Within HSE06+D3, an atomically thin sheet of TaSe2H (No. 160) (3L) is found to have a calculated min. direct gap of 2.840 eV.